DFT results

LDA predicts that TiO$_2$ (anatase) ((001) layer biaxially strained by -0.5%, I41/amd space group) (remark: not checked against measurements) has a strain energy relative to the stress-free cell of 1.5 meV per formula unit and a mean in-plane stress (positive if tensile) of -1.5 GPa.
HSE06 gives N_Ge at a Ge dangling-bond site backed by three Ge atoms near the Ge(001)/Al$_2$O$_3$ interface (0.5 Å into the germanium from its lower (001) interface with Al$_2$O$_3$ (interface 2)) (remark: one site in one model) a net spin moment (charge state -2) of 0.00 μB, a length of the N atom's shortest bond, to Ge (charge state -2) of 1.9 Å and an intrinsic atomic orbital (IAO) charge of the N atom (charge state -2) of -0.85 e.
HSE06 gives an O vacancy with added H near the interface of amorphous Al2O3 on bixbyite In2O3(001) (1.2 Å into the amorphous Al2O3 from interface 1) (remark: one site in one model; the passivant doesn't stay bonded at the defect; its depth differs with its charge) a net spin moment (charge state +3) of 0.00 μB, a length of the H atom's shortest bond, to O (charge state +3) of 0.970 Å and an intrinsic atomic orbital (IAO) charge of the H atom (charge state +3) of 0.39 e.
r²SCAN predicts that L12 MgAg$_3$ (remark: not checked against measurements) has a product ρλ of resistivity and mean free path (constant mean free path) of 8.60 ×10⁻¹⁶ Ω m².
LAK on r2SCAN geometries predicts that an In atom (bonded to 6 O; to 5 O without the defect; 3.78 Å from the defect) at interstitial H (charge -1; as a hydroxyl; nearest metals In at 2.6 Å, Zn at 2.6 Å, Ga at 2.7 Å, Ga at 2.8 Å and In at 3.0 Å) in amorphous InGaZnO$_4$ (remark: such values missed their lab check, which had only other elements; a learned potential made the glass; metals trap two of the electrons, and in HSE06 such forms are almost never as stable as charge +1; includes a lasting rearrangement of the glass) has a quadrupole coupling C_Q of ¹¹⁵In of 283 MHz.
r2SCAN+rVV10 gives monoclinic (P21/c) ZrO2 with La on 12.5% of the cation sites and compensating vacancies on 3.12% of the O sites, with the dopants filling adjacent cation planes in turn, normal to the polar phase's a axis (Zr$_{28}$La$_4$O$_{62}$ periodic cell, no epitaxial constraint, relaxed lattice) a monoclinic angle of 97.6 degrees and a volume per cation site of 36.25 Å³.
ωB97M(2)//PBE0-D3(BJ) predicts that the gas-phase reaction SnEt4 + H2O → SnEt3(OH) + C2H6 (remark: not checked against measurements) has a reaction enthalpy at 298 K of -55.6 kJ/mol.
ωB97X-D3(BJ) predicts that gaseous Mo(CO)2(NO)⁺ (singlet, cation of: dicarbonyl(nitrosyl)molybdenum) has a zero-point energy of 0.697 eV, a lowest harmonic wavenumber of 90 cm-1 and a highest harmonic wavenumber of 2234 cm-1.
PBEsol predicts that w-AlN:La with La at 16.7% of cation sites, located in every other (0001) cation plane (Al$_{40}$La$_8$N$_{48}$ periodic cell, no epitaxial constraint, relaxed lattice) (remark: not checked against measurements) has a lattice constant a of 3.247 Å and a lattice constant c of 5.220 Å.
r2SCAN+rVV10 on rescaled rev-vdW-DF2 geometries predicts that a single O-for-Sc substitution 2.6 Å under the mixed Al–Sc termination of Al$_3$Sc(111) (O shifts off the site during geometry optimization) (remark: the same calculation in rev-vdW-DF2 missed its lab check on pure metals; metastable, as the impurity lies lower away from the site) has a substitution energy (O taken from gaseous H2O minus H2, Sc returned to solid Sc) of 1.38 eV and a segregation energy (from the like site 4.9 Å deep, negative if this site is favored) of -0.55 eV.
r2SCAN+rVV10 gives one H2O molecule in hybrid organosilica glass (SiCOH) with CH$_2$ substituted for one in four bridging oxygens (simulation cell Si$_{32}$C$_{16}$O$_{48}$H$_{32}$) (most stable site in a single supercell, center 2.52 Å from the nearest unperturbed host atom, shortest guest–host distance d(H–O) = 2.09 Å, static) (remark: the glass is a bond-switching model) a Bader charge of the molecule of -0.01 e, a longest bond length in the molecule of 0.970 Å, a largest displacement of an atom of the glass of 0.08 Å and a strain energy of the glass of 0.03 eV.
r²SCAN predicts that an interstitial sodium atom in α-Al$_2$O$_3$ (R$\bar{3}$c) has a Bader charge of the Na atom (defect charge +1) of 0.80 e.
LAK on r2SCAN geometries predicts that heavily nitrogen-doped Si$_3$Ge (P-4m2) with 12.5% germanium-site substitution (1.5×10²¹ cm⁻³) (ordered alloy, periodic array of neutral dopants, at the undoped r2SCAN lattice, site symmetry m, no spin-orbit coupling) (remark: not checked against measurements; another form is close in energy, and other methods may prefer it) has a shift on doping of the lowest level into which the conduction band edge splits (majority spin) of -1.392 eV, a spectral weight of the lowest level into which the conduction band edge splits (majority spin) of 14 %, a shift on doping of the second-lowest level into which the conduction band edge splits (majority spin) of -0.800 eV, a spectral weight of the second-lowest level into which the conduction band edge splits (majority spin) of 7 %, a shift on doping of the third-lowest level into which the conduction band edge splits (majority spin) of 0.087 eV and a spectral weight of the third-lowest level into which the conduction band edge splits (majority spin) of 51 %.
PBE0-D3(BJ)//ωB97X-D3(BJ) predicts that the removal of one fluorine atom from an isolated GeF$_3$ molecule to leave GeF$_2$ (remark: not checked against measurements) has a bond dissociation energy at 0 K of 2.85 eV.
B2GP-PLYP-D3(BJ)//ωB97X-D3(BJ) gives the formation of the SiClBr⁺/I⁻ ion pair in electron collisions with free SiClBrI molecules (remark: not checked against measurements) a thermochemical threshold energy at 0 K of 7.88 eV.
PBEsol predicts that Si randomly substituted for Rh in Rh (Fm$\bar{3}$m) (N$_{defects}$/N$_{sites}$ = 5.8/100) has a density of 12.2 g/cm³ and a volume change from the perfect crystal with as many sites (uncertain by 0.5 points or more) of -0.5 %.
r²SCAN gives tetragonal ZrO$_2$ (P42/nmc) whose cation sites are 6.25% Al and 6.25% Sc and whose O sites are 3.12% vacant for charge compensation (fully relaxed, single Zr$_{28}$Al$_2$Sc$_2$O$_{62}$ SQS) (remark: the same calculation in r2SCAN+rVV10 missed its lab check; a more distorted form of the stress-free polar phase is lower; the tetragonal cell is distorted, and is tetragonal only on average) an energy relative to the polar Pca21 phase of -39.7 meV per formula unit.
transition-state theory on optB88-vdW//r2SCAN+rVV10 gives the reaction O-[C4H12NSi]* + Ti(NMe2)4 → O-Ti(NMe2)3* + [C4H12NSi]NMe2 (Ti(NMe2)4 = tetrakis(dimethylamido)titanium) at a full inhibitor layer of bis(dimethylamino)dimethylsilane (bound by SiMe2(NMe2)2 + H* → SiC4H12N* + C2H7N; 2.1 per nm²), less one molecule per cell, on non-crystalline SiO$_2$ with 4.1 surface OH groups per square nanometer (surface cell area 1.45 nm², p = 10 Pa) (remark: not checked against measurements; a higher saddle may lie on the way; an unconfirmed saddle; one patch of a glass that a learned potential made; the reference layer relaxed to a lower form; the slab has a lower form; with estimated vibrations) a log10 of the net rate per site in s⁻¹, ignoring competing reactions (150 °C) of -9.7, a log10 of the net rate per site in s⁻¹, ignoring competing reactions (250 °C) of -8.4 and a log10 of the net rate per site in s⁻¹, ignoring competing reactions (350 °C) of -7.5.
r2SCAN ΔSCF on r2SCAN+rVV10 geometries gives a surface Ga atom (bonded to 3 Sb; 0.8 Å below the surface's top heavy atom; one of 6 alike) of pristine GaSb (110) facet (remark: the substrate's Ga line converged slowly) an initial-state part of the Ga 2p3/2 shift (relative to the substrate's own line) of 0.15 eV.
r²SCAN predicts that Lu on Hf's site next to Si on Hf's site in monoclinic HfO2 (P21/c) (charge -1, C1 symmetry, local vibrational mode: the highest of 2, mainly a stretch of O-Si) has a share of the mode's kinetic energy (on an O 1.63 Å from the defect's Si) of 0.74, a share of the mode's kinetic energy (on the defect's Si) of 0.18 and a share of the mode's kinetic energy (on an O 1.69 Å from the defect's Si) of 0.03.
ωB97M-V/SMD//B3LYP-D4 gives the aqueous cleavage of the Si-O bond of Si(OH)F2-OSiH3 (a cluster model of SiO2) by acid hydrolysis with H3O⁺ (3 further explicit waters, etchant at 1 mol/L, associative path) (remark: this method missed its lab check; probably too high, as the hydronium must stay beside the bond) a gas-phase electronic part of the Gibbs energy barrier at 25 °C of 29.2 kJ/mol, a continuum solvation part of the Gibbs energy barrier at 25 °C of -20.8 kJ/mol, a zero-point part of the Gibbs energy barrier at 25 °C of 5.2 kJ/mol, a thermal enthalpy part of the Gibbs energy barrier at 25 °C of -6.2 kJ/mol and an entropic (-TΔS) part of the Gibbs energy barrier at 25 °C of 66.3 kJ/mol.
rev-vdW-DF2 with HSE06 band edges predicts that interstitial As in zinc-blende GeSi (F-43m) (with the pure elements as reservoirs) (remark: a lower state may be missing; not checked against measurements) has a formation energy with Fermi level in mid gap of 3.63 eV and a most stable charge with Fermi level in mid gap of 1 e.
a collision-limit estimate on ωB97M-V//PBE0-D3(BJ) gives the gas-phase reaction MoCl3 → MoCl2 + Cl (remark: not checked against measurements) a log10 of an upper bound on the high-pressure rate constant in s⁻¹ (200 °C) of -25.3, a log10 of an upper bound on the high-pressure rate constant in s⁻¹ (300 °C) of -18.0 and a log10 of an upper bound on the high-pressure rate constant in s⁻¹ (400 °C) of -12.8.
r2SCAN+rVV10 predicts that an M-phase (P21/c) Hf$_{0.5}$Zr$_{0.5}$O$_2$ (011) film with 8 layers of metal ions and vacuum on both sides (hafnium planes alternating with zirconium planes, each surface carrying 3 NH in place of 3 O per 38 Å² cell) (remark: not checked against measurements; sensitive to the arrangement of H) has a spacing between cation layers 7 and 8 (counted from the face with the higher vacuum level) of 1.368 Å.